## CoNiGe(10-10) surface (P-62m, #189), 5.7 Å thick film
r2SCAN+rVV10 results
remark: doubtful: it includes the strain energy of another functional's geometry
E_surf: 1.87 J/m^2

## LaTlSSe(11-20) surface (R3m, #160), 6.4 Å thick film
r2SCAN results
valence band maximum below the vacuum level: 4.34 eV

## Zr2PdNiCu2In2 (P-4m2, #115), Ag(Ni), 1/4 substitution
PBEsol results
a: 4.519 angstrom
c lattice constant: 6.409 angstrom
average bond length at the dopant site (8 nearest neighbors): 2.829 angstrom
relative change in volume per atom: 1.482 %

## LaYBiTe(11-20) surface (R3m, #160), 6.7 Å thick film
HSE06 results
DOS within ~0.2 eV of E_F: 0.351 states/eV per atom

## ordered ZnSe0.75Te0.25 (Amm2, #38), V(Zn)⁰ (next to 2 Se and 2 Te), supercell size: 32 atoms, reference: pure elements
r2SCAN+D3(BJ) results
E_f: 2.80 eV

## CoAl3(0001) surface (P6_3/mmc, #194), 7.5 Å thick film
PBEsol results
theoretical VBM–CBM gap: 0.00 eV

## Hf2AlC MAX phase(10-10) surface, 8.4 Å thick film
PET-MAD-S 1.6 (machine-learned potential) results
E_surf: 2.62 J/m^2

## Li2PdI6, Na substituting for Li in a sheet, 1 in 8
TM results
valence band maximum below the vacuum level: 6.26 eV

## Zr2TiS6 (C2/m), sheet, 1 layer
LDA results
valence band maximum below the vacuum level: 6.39 eV

## Ba2AuN (R-3m, #166)
r2SCAN+D4 results
cell volume per atom: 27.9 Å³ per atom

## Pd8AgTe2(110) surface (C2/m, #12), 7.8 Å thick film
LDA results
DOS within ~0.2 eV of E_F: 0.636 states/eV per atom

## Sr4Mg3Ag, (110) slab, approximately 11 Å thick, indexed in the ordered unit cell, with Ba on the outermost Sr sites
r2SCAN results
workfunction: 2.51 eV

## gadolinium monosilicide, (010) slab, around 8 angstroms thick, outermost gadolinium swapped out for titanium
HISS results
theoretical VBM–CBM gap: 0.00 eV

## RuIr4(110) surface (I4/m, #87), 4.3 Å thick film
r2SCAN results
workfunction: 5.07 eV

## Ag4Al3(101) surface (I4/mmm, #139), 8.5 Å thick film
r2SCAN results
mean NN distance: 2.710 angstrom
height difference between the highest and lowest nuclei in the film: 7.715 angstrom
minimum interatomic distance: 2.639 angstrom

## In3PAs2 (Cm, #8), In(i)⁰, supercell size: 36 atoms, reference: pure elements
PBEsol+D3(BJ) results
remark: doubtful: it includes the strain energy of another functional's geometry
E_f: 1.34 eV

## MnZrS3(001) surface (P2_1/m, #11), 14.4 Å thick film
PBEsol results
mean NN distance: 2.483 angstrom
height difference between the highest and lowest nuclei in the film: 13.02 angstrom
minimum interatomic distance: 2.367 angstrom

## Y4Ir3Au (P4/mmm, #123)
BEEF-vdW results
cell volume per atom: 21.2 Å³ per atom

## WRuGe2(110) surface (Fm-3m, #225), 4.3 Å thick film
PBEsol results
E_surf: 1.16 J/m^2

## V3Co13 (Amm2, #38)
BEEF-vdW results
remark: doubtful
DOS within ~0.4 eV of E_F: 1.237 states/eV per atom
electron spin polarization in an energy window around E_F: -32.21 %
largest on-site spin moment: 1.414 μB

## IrCu7 (P4/mmm), neutral Cu vacancy (site 2 of 4), 32-atom cell, Cu-rich
PBEsol results
E_f: 1.29 eV

## AuBi2Sb (R-3m, #166)
r2SCAN results
theoretical VBM–CBM gap: 0.00 eV

## TaMoRuCoRh4 (Amm2, #38)
HSE06 results
formation enthalpy: -0.32 eV/atom

## MgPtPdGe(110) surface (F-43m, #216), 6.6 Å thick film
MS-B86bl results
remark: doubtful: it includes the strain energy of another functional's geometry
E_surf: 0.87 J/m^2

## MoFeRhNi (I-4m2)
PBEsol results
polycrystalline longitudinal sound velocity: 6.300 km/s
polycrystalline shear wave velocity: 3.364 km/s
Debye temperature from elastic constants: 482.3 K

## HfZrO (Cmmm, #65)
MACE-MPA-0 (machine-learned potential) results
cell volume per atom: 15.9 Å³ per atom

## Hf6Fe5Ni(001) surface (Immm, #71), 13.2 Å thick film
HISS results
workfunction: 4.28 eV

## Ba4Ti3O10 (Fmm2, #42), P(O) (site 2 of 4), 1/20 substitution
DD-RSH-CAM results
net magnetic moment of the simulation cell (spin only): 1 μB
largest on-site spin moment: 0.804 μB

## tin ditelluride (I4/mmm, #139), Bi(Sn), 1/10 substitution
LDA results
DOS within ~0.4 eV of E_F: 0.547 states/eV per atom

## Cd2ZnS2Te (Cm)
PBEsol results
bulk modulus K: 57 GPa

## Co2AuCuSn4(10-10) surface (P-3m1, #164), 7.0 Å thick film
PBEsol results
workfunction: 4.30 eV

## Al6BP7 (R3m)
DD-RSH-CAM results
theoretical widest band gap in the vicinity of the Fermi level: 1.998 eV
theoretical energy of the lowest unoccupied state relative to the highest occupied state: 1.998 eV